## Si2GeSn [Ama2], (100) surface, 12.1 Å film, hydrogen-capped
r2SCAN meta-GGA results
slab thickness between the outermost non-H nuclei: 10.98 Å
smallest separation between two non-hydrogen atoms: 2.387 Å

## ordered Si0.5Sn0.5(001) [I213], 14.3 Å film, hydrogen-capped
r2SCAN meta-GGA results
slab thickness between the outermost non-H nuclei: 12.60 Å
smallest separation between two non-hydrogen atoms: 2.392 Å

## Ge2Si(001) [C2], 12.1 Å film, hydrogen-capped
HSE06 hybrid DFT results
slab thickness between the outermost non-H nuclei: 10.84 Å
smallest separation between two non-hydrogen atoms: 2.336 Å

## ordered Si0.5Ge0.5(100) [C2], 12.3 Å film, hydrogen-capped
HSE06 hybrid DFT results
slab thickness between the outermost non-H nuclei: 11.54 Å
smallest separation between two non-hydrogen atoms: 2.338 Å

## SnGe3 [C2], (100) surface, 10.4 Å film, hydrogen-capped
r2SCAN meta-GGA results
slab thickness between the outermost non-H nuclei: 8.447 Å
smallest separation between two non-hydrogen atoms: 2.438 Å